DFT results

Al(C2H5)3Br(ads) → Al(C2H5)2Br(ads) + C2H5(ads) on Al-terminated ZrAl3-type ZrAl3(110); optB88-vdW//rev-vdW-DF2 (remark: this method puts whole depositions too far uphill); reaction energy (each species adsorbed separately): -0.57 eV
amorphous GeSe2, reaction Se-Se + H2 → Se-H + H-Se of one molecule with one Se-Se bond, at one 2.34 Å bond picked as typical, with the attacked Se bonded to 1 Se and 1 Ge, and the leaving Se to 1 Se and 1 Ge at an angle of 102° to the bond; PBE0-D3(BJ) on r2SCAN+rVV10 geometries (remark: the same calculation in r2SCAN+rVV10 missed its lab check on reaction energies; a learned potential made the glass); reaction energy (from the free gas and the empty glass, negative if favourable): 0.05 eV